Calculated properties

formula & space group & theory & calculated E$_g$ [eV] \\
\hline
AgLi$_2$NaS$_2$ & #72 & r²SCAN & 2.9 \\
TiLi$_3$KO$_4$ & #2 & r²SCAN & 5.3 \\